Computed values

Formula	System	Functional	Remark	in-plane infrared intensity I_x + I_y per cell [km/mol]
amorphous SiO2 surface carrying 4.1 × 10¹⁴ OH/cm²	band of the C-C stretch of CH2 bonded to C and Si (mixed with the C-C stretch of CH3 bonded to C; rock of CH3 bonded to C; one mode per cell) at the reacting site before the step O-H* + O-Si(nPr)Cl2* → (O)2Si(nPr)Cl* + HCl (earlier: Si(nPr)Cl3 binds at O-H and loses Cl as HCl), slab model with a cell area of 1.5 nm²	PBEsol	not checked against measurements; one small patch, and a learned potential made the glass; rough, from few k-points	26